Computed values

Task: estimate the HSE06 ΔSCF on r²SCAN geometries result for the nearest metal to an H on metal at interstitial H (charge -1) in amorphous indium-zinc oxide (1:2 In:Zn) (remark: not checked against measurements; a learned potential made the glass; most sites probably have a lower form).
Answer: 1σ spread of the In 3d core-level binding-energy shift over 4 sites where that atom is In 0.20 eV